Computed values

Formula, Symmetry, Case, Method, Remark, Result
SrHfB2C2, P-3m1, "(11-20) slab, 4.4 Å thick", r²SCAN, -, surface energy 1.13 J/m²
VCr2, Cmcm, "(010) surface, 18.2 Å film", r²SCAN, -, work function 4.90 eV
Cd3S2Te, P63mc, "(10-10) slab, 7.4 Å thick", r2SCAN-L, doubtful: it includes the strain energy of another functional's geometry, surface energy 0.26 J/m²
TiV2Cr, P4/mmm, "neutral H interstitial, simulation box of 32 atoms", r²SCAN, -, largest shift of a host atom 0.042 Å
Y5PtAu4, P4/mmm, -, r²SCAN, -, density of states within about 0.2 eV of the Fermi level 0.556 states/eV per atom
YMoO3, Pnma, -, HSE, not the ground state, magnetic moment 0.60 μB per atom
ScPd2In2, P-3m1, "(0001) slab, 10.9 Å thick", HSE, -, work function 3.99 eV
Sr2TeH2, I4/mmm, "(100) surface, 6.2 Å film", GGA-PBEsol, -, work function 3.21 eV
famatinite-type Cu3SbSe4, -, "Ag substituting for Cu (site 1 of 2), on 1 of 12 sublattice sites", GGA-PBEsol, -, substitution energy 0.29 eV
ordered Cd0.6Hg0.4Se, Cm, "neutral interstitial Se, 30-site supercell, all Δμ = 0 relative to the elemental phases", r2SCAN+SOC, doubtful: it includes the strain energy of another functional's geometry, formation energy 1.41 eV
Sc2W2C3, C2/m, "(001) slab, 5.2 Å thick", HSE, doubtful: it includes the strain energy of another functional's geometry, surface energy 2.40 J/m²
IrGe4, P3121, "Pt substituting for Ge (site 2 of 3), 1 in 24", AM05, doubtful: it includes the strain energy of another functional's geometry, substitution energy 0.36 eV
ordered CuIn0.5Al0.5O2, C2/m, "neutral Al vacancy, 32-site supercell, all Δμ = 0 relative to the elemental phases", GGA-PBEsol, -, formation energy 8.69 eV
MgYPd2, P4/mmm, "(110) surface, 9.5 Å film", HSE, -, computed band gap 0.00 eV
La2Y3, R-3m, -, vdW-DF2, -, volume 36.1 Å³ per atom
PtS, P42/m, "W substituting for Pt (site 3 of 3), 1 in 16", SCAN+rVV10, doubtful: it includes the strain energy of another functional's geometry, substitution energy 2.75 eV
NiV2F12, P-1, "2D slab, 2-layer", HISS, -, ionization energy 10.82 eV
BaRuAs, P4/nmm, -, GGA-PBEsol, -, density of states within about 0.4 eV of the Fermi level 0.708 states/eV per atom; shear modulus (Hill average) 19.93 GPa; Young's modulus (Hill average) 49.13 GPa; elastic constant C11 108.0 GPa; elastic constant C12 24.77 GPa; elastic constant C13 12.81 GPa
SrHN, I4mm, "(110) slab, 13.2 Å thick", r2SCAN+SOC, -, computed smallest direct gap 1.340 eV
Ca3CoMnO6, R-3c, "neutral Co vacancy, simulation box of 44 atoms", PBEsol+U, -, net spin moment of the cell 23 μB; largest spin moment on one atom 2.946 μB
La4Ti3O12, R-3, "Mn substituting for Ti (site 2 of 2), 1 in 6", r2SCAN+rVV10, -, net spin moment of the cell 3 μB
ordered W0.25Mo0.75STe, P-6m2, "Bi substituting for S (next to 3 Mo), on 1 of 16 sublattice sites", DFT-LDA, doubtful: it includes the strain energy of another functional's geometry, substitution energy 2.07 eV
Mg2SbAs3, Cmc21, -, r²SCAN, -, lattice constant a 12.86 Å; lattice constant b 7.379 Å; lattice constant c 6.973 Å; density 3.965 g/cm³; mean distance to the nearest neighbour 2.582 Å; mean distance from Sb to its 4 nearest neighbours 2.599 Å
NaAg2BiBr6, R3, "neutral O interstitial, 30-site supercell, all Δμ = 0 relative to the elemental phases", MACE-MPA-0 (machine-learned potential), -, formation energy 0.16 eV
WCr4, I4/m, "neutral antisite W on the Cr sublattice, W-rich limit, 25-atom supercell", SCAN, doubtful: it includes the strain energy of another functional's geometry, formation energy 0.18 eV
Rb2TeBr6, I4/m, "Se substituting for Br (1-fold site), on 1 of 24 sublattice sites", GGA-PBEsol, -, substitution energy 2.29 eV
InSn, Pmmn, -, HSE, doubtful: it includes the strain energy of another functional's geometry, formation energy 0.09 eV per atom
Mg4CdZnO6, C2/m, "neutral Cd-on-Zn antisite, 48-atom cell", revPBE0, -, computed widest gap near the Fermi level 4.922 eV; computed gap between filled and empty levels 4.922 eV
In4NP3, Amm2, "Si substituting for In (next to 4 P), on 1 of 16 sublattice sites", HSE, -, computed gap between filled and empty levels 0.000 eV
CaYS2, P4/mmm, "(110) slab, 11.0 Å thick", HSE, doubtful, work function 1.85 eV
LiFeAs2O7, C2, "Si substituting for As, on 1 of 6 sublattice sites", DD-r2SCANH, -, net spin moment of the cell 14 μB; largest spin moment on one atom 4.293 μB
Ba2PbB6O12, R-3, "Rb substituting for Ba, 1 in 4", r2SCAN+rVV10, -, computed widest gap near the Fermi level 3.657 eV; computed gap between filled and empty levels 0.397 eV